Computed values

pristine Cu(111), reaction C2F3O2* + H2 → CF3COOH + H* at a full inhibitor layer of CF3COOH (bound by CF3COOH → C2O2F3* + ½ H2; 6.1 per nm²), 1.48 nm² cell | optB88-vdW//r2SCAN+rVV10 (remark: r2SCAN+rVV10 missed its lab check on layers' densities and losses) | activation barrier relative to the adsorbed state: 0.63 eV | transition-state energy referenced to the reactants at infinite separation: 0.75 eV | ΔE, separated reactants → adsorbed products: -0.01 eV | overall reaction energy, separated reactants to separated products: 0.71 eV | desorption energy of the gaseous by-product: 0.72 eV
amorphous Al<sub>2</sub>O<sub>3</sub> surface bearing 7.2 OH groups per nm², reaction O-H* + WOCl4 → O-WOCl3* + HCl at a full inhibitor layer of aniline (bound by aniline + OH* → C6H6N* + H2O; 4.5 per nm²), 1.11 nm² cell | optB88-vdW//r2SCAN+rVV10 (remark: not checked against measurements; from a constrained structure, not a true saddle; its electronic state is in doubt; one patch of a glass that a learned potential made; the slab has a lower form) | transition-state energy referenced to the reactants at infinite separation: 3.62 eV | activation barrier relative to the adsorbed state: 4.30 eV | ΔE<sub>TS</sub> = E<sub>TS</sub>(with inhibitor) − E<sub>TS</sub>(without inhibitor), best site on each surface: 4.91 eV
SiOCH model surface of methylated a-SiO<sub>2</sub> (2.8 Si-CH<sub>3</sub>/nm², 1.4 OH/nm²), bis(1-dimethylamino-2-propoxo)copper adsorbed, 1.45 nm² cell | r2SCAN+rVV10 (remark: not checked against measurements; one patch of a glass that a learned potential made; the slab may have a lower form) | molecular adsorption energy, E(surface + molecule) − E(surface) − E(molecule): -1.38 eV
Si(100)-(2×1), with one H on each dimer atom, carrying the product of Si-H* + MoO2Cl2 → Si-MoO2Cl* + HCl (with one of its O inserted into a bond of the surface), reaction MoOCl(μ-O)* + H2 → MoHCl(OH)(μ-O)*, 1.18 nm² cell, gas at 10 Pa | transition-state theory on optB88-vdW//r2SCAN+rVV10 (remark: not checked against measurements; a barrierless path may exist; a spin crossing wasn't calculated; a structure isn't fully relaxed; its electronic state is in doubt; the path was followed in a higher electronic state; the precursor's own reaction is doubtful) | lg(r<sub>f</sub> / s⁻¹) per site, reverse reaction excluded, T = 250 °C: -8.0
pristine Ru(0001), reaction C7H15F3NSi* → CH2* + C6H13F3NSi* at a full inhibitor layer of (dimethylamino)dimethyl(3,3,3-trifluoropropyl)silane (bound by SiMe2(C2H4CF3)(NMe2) → SiC7H15NF3* + ½ H2; 1.9 per nm²), 1.57 nm² cell | transition-state theory on rev-vdW-DF2//r2SCAN+rVV10 (remark: r2SCAN+rVV10 missed its lab check on layers' densities and losses; faster ways of decomposing weren't searched; the product can fall back, so it assumes a further step that takes 1 s; the products may lie far above their lowest places; with estimated vibrations) | log10 of the net rate per site in s⁻¹ at 150 °C, ignoring competing reactions: 4.1 | log10 of the net rate per site in s⁻¹ at 250 °C, ignoring competing reactions: 3.1 | log10 of the net rate per site in s⁻¹ at 350 °C, ignoring competing reactions: 2.5 | log10 of the net rate per site in s⁻¹ at 450 °C, ignoring competing reactions: 2.0
amorphous HfO<sub>2</sub> surface bearing 6.7 OH groups per nm², reaction [C3H3N2]H* + Hf(NMe2)4 → [C3H3N2]Hf(NMe2)3* + HNMe2 (Hf(NMe2)4 = tetrakis(dimethylamido)hafnium) at a full inhibitor layer of imidazole (bound by imidazole + OH* → C3H3N2* + H2O; 3.3 per nm²), less one molecule per cell,, 1.19 nm² cell | r2SCAN+rVV10 (remark: not checked against measurements; an unconfirmed saddle; one patch of a glass that a learned potential made; other bonds change too) | transition-state energy referenced to the reactants at infinite separation: -1.20 eV | activation barrier relative to the adsorbed state: 0.07 eV
pristine Mo(110), reaction CoCp(CO)2 → Co(C5H5)(CO)* + CO* (CoCp(CO)2 = dicarbonyl(cyclopentadienyl)cobalt), 1.12 nm² cell | RPBE//r2SCAN+rVV10 (remark: r2SCAN+rVV10 missed its lab check on barriers) | transition-state energy referenced to the reactants at infinite separation: -1.92 eV
TiN(100) (clean surface), reaction Mo(CO)6 → Mo(CO)5* + CO* at a full inhibitor layer of butanethiol (bound by BuSH → C4H9S* + ½ H2; 5.6 per nm²), less one molecule per cell,, 1.78 nm² cell, gas at 10 Pa | transition-state theory on optB88-vdW//r2SCAN+rVV10 (remark: not checked against measurements; a structure isn't fully relaxed; from a constrained structure, not a true saddle; the reference layer relaxed to a lower form; with estimated vibrations) | log10 of the rate constant from the adsorbed state in s⁻¹ at 250 °C: -15.0